Calculated properties

Calculations on a C atom (bonded to 3 H and Al; C-Al 1.95 Å) of intact adsorbed AlMe2Cl on bare anatase TiO2(101) (coverage 0.86 per nm²) with r2SCAN ΔSCF on r2SCAN+rVV10 geometries (remark: not checked against measurements) yield a shift in C 1s binding energy from that of C bonded to 3 H and Al in gas-phase dimethylaluminum chloride (DMAC) of -1.64 eV, a ground-state (initial-state) contribution to the C 1s CLS relative to C bonded to 3 H and Al in gas-phase AlMe2Cl of -0.58 eV and a final-state (screening) contribution to the C 1s core-level shift relative to C bonded to 3 H and Al in gaseous AlMe2Cl of -1.06 eV.

Calculations on a C atom (in C5H4; bonded to H and 2 C, and to Cu of the surface; one of 4 alike) of the adsorbed product of the step C5H5* → C5H4* + H* (earlier: Cp is adsorbed alone) on pristine copper (111) substrate (coverage 1.14 × 10¹⁴ cm⁻²) with RPBE ΔSCF on r2SCAN+rVV10 geometries (remark: not checked against measurements; the product may have lower forms) yield a core-level C 1s binding-energy shift (relative to C bonded to H and 2 C in gaseous CpH, C-C 1.35 to 1.46 Å, after adding the adsorbate-free surface's work function) of -2.01 eV.

With r2SCAN ΔSCF on r2SCAN+rVV10 geometries, we obtain for a C atom (in C4H10Ga; bonded to 2 H, C and Ga; one of 2 alike) of the adsorbed product of the step O-H* + GaEt3 → O-GaEt2* + C2H6 on hydroxylated rutile SnO2(110), with 4.7 terminal OH and 4.7 bridging OH per nm² (coverage 0.78 per nm²) (remark: not checked against measurements; the product may have lower forms) a C 1s binding energy shift referenced to C bonded to 2 H, C and Ga in gaseous triethylgallium of -0.84 eV, an initial-state C 1s core-level binding-energy shift relative to C bonded to 2 H, C and Ga in GaEt3(g) of 0.15 eV and a final-state (screening) part of the C 1s shift (relative to C bonded to 2 H, C and Ga in gaseous GaEt3) of -0.99 eV.

Calculations on a C atom (in C4H10AlO; bonded to 3 H and Al) of reacted AlMe2(OiPr) (split into C4H10AlO (on Mo and O) and CH3 (on Mo)) on Mo(110), with half a layer of O in threefold hollows (2×1) (coverage 0.89 per nm²) with PBEsol ΔSCF on r2SCAN+rVV10 geometries (remark: not checked against measurements; other products may be lower; the hole is probably overscreened in this small cell) yield a C 1s CLS (reference: C bonded to 3 H and Al in gas-phase Al(CH3)2(OiPr), work function φ of the adsorbate-free surface added) of -0.15 eV.

Calculations on a C atom (bonded to 3 H and N; one of 2 alike) of intact adsorbed SiMe3(NMe2) on fluorinated wurtzite-phase ZnO(10-10) carrying 11.9 F/nm² (coverage 0.75 × 10¹⁴ cm⁻²) with r2SCAN ΔSCF on r2SCAN+rVV10 geometries (remark: not checked against measurements; the surface is metastable, as it has a lower form; a bond of the surface opens) yield an EB(C 1s) − EB(C 1s of C bonded to 3 H and one N in SiMe3(NMe2) gas) of 1.07 eV, an initial-state contribution to ΔEB(C 1s), referenced to the C site with one N and 3 H neighbors in (CH3)3SiN(CH3)2(g) of 2.09 eV and a final-state (relaxation) part of the C 1s binding-energy shift vs C bound to 3 H and one N in gaseous (dimethylamino)trimethylsilane of -1.02 eV.

Calculations on a C atom (in C8H19HfN2; bonded to 3 H and C; one of 4 alike) of the adsorbed product of the step O-Hf(NEt2)3* → O-Hf(NEt2)(NEtCHMe)* + HNEt2 (earlier: Hf(NEt2)4 binds at O-H and loses NEt2 as HNEt2) on α-cristobalite SiO2(101) with 4.9 Q³ silanols/nm² (coverage 0.61 × 10¹⁴ cm⁻²) with r2SCAN ΔSCF on r2SCAN+rVV10 geometries (remark: not checked against measurements; the product may have lower forms) yield a core-level C 1s binding-energy shift (relative to C bonded to 3 H and C in gaseous Hf(NEt2)4) of -0.15 eV and an initial-state part of the C 1s shift (relative to C bonded to 3 H and C in gaseous Hf(NEt2)4) of 0.13 eV.

Calculations on a C atom (bonded to H, O and 2 C) of intact adsorbed iPrOH on hydroxyl-covered hexagonal La2O3(0001) bearing 10.0 OH groups per square nanometer (coverage 0.83 × 10¹⁴ cm⁻²) with PBEsol ΔSCF on r2SCAN+rVV10 geometries (remark: not checked against measurements; one of several forms of this termination; the surface is metastable, as it has a lower form; a little less sure, as it converged slowly) yield a core-level C 1s binding-energy shift relative to C bonded to H, O and 2 C in gaseous iPrOH of -1.51 eV.

Calculations on a C atom (in C5H5Ru; bonded to H, 2 C and Ru; one of 5 alike) of the adsorbed product of the step RuCp2 → Ru(C5H5)* + C5H5* on Pt(111), with a quarter layer of O in fcc hollows (2×2) (coverage 0.94 per nm²) with r2SCAN ΔSCF on r2SCAN+rVV10 geometries (remark: not checked against measurements; the program warned about the relaxation's electronic state; the product may have lower forms) yield a C 1s core-level shift relative to C bonded to H, 2 C and Ru in gas-phase RuCp2 (adsorbate-free surface's work function added) of 0.31 eV, an initial-state part of the C 1s shift (relative to C bonded to H, 2 C and Ru in gaseous RuCp2, after adding the adsorbate-free surface's work function) of 2.38 eV and a final-state (screening) part of the C 1s shift (relative to C bonded to H, 2 C and Ru in gaseous RuCp2, after adding the adsorbate-free surface's work function) of -2.07 eV.